transition-state theory on rev-vdW-DF2//r²SCAN+rVV10 gives the reaction Mo(cht)(CO)3 → C10H7MoO3* + H* (by C-H scission, on the surface's metal atoms; Mo(cht)(CO)3 = tricarbonyl(cycloheptatriene)molybdenum) at a full inhibitor layer of butanal (bound by butanal → C4H7O* + ½ H2; 5.6 per nm²) on bare TiN(100) (1.78 nm² cell, gas at 10 Pa) (remark: not checked against measurements; a higher saddle may lie on the way; its electronic state is in doubt; with estimated vibrations) a log10(k/s⁻¹) from the adsorbed state at 250 °C of -27.8.

DFT (LDA) gives In-doped wurtzite AlN with In on 16.7% of cation sites (zero external stress, random alloy modelled by one Al40In8N48 SQS) an ε_11^S (static, ⊥ c) of 8.71 and a low-frequency dielectric constant for E ∥ c, clamped cell of 10.12.